Simulation summary

Formula  Symmetry  System  Method  E$_{vac}$ − E$_F$ [eV]
CdBa$_2$ (001)  #139  -  r²SCAN+rVV10  2.64
Al$_3$PtZr$_2$ (11$\bar{2}$0)  #166  -  r2SCAN  4.21
LaCu2Ge2  I4/mmm  (102) surface  r2SCAN  3.38
Tl$_3$Er$_5$ (112)  #140  -  r²SCAN+rVV10  3.10
Hf4AlP  I422  (103) surface  r²SCAN+rVV10  3.87
Zr$_8$ZnN$_4$ (100)  #87  -  r2SCAN  3.50
NiTbGe$_2$ (110)  #63  no spin  PBEsol  3.47
Al$_{12}$Mg$_{16}$Sr (110)  #217  -  r2SCAN  3.79